When cubic LiAl5O8 (F-43m) is calculated with r2SCAN+rVV10, the volume per atom is 8.8 Å³ per atom.
We ran r²SCAN on Heusler Fe2VGa and found that its net spin moment is 0.00 μB/atom.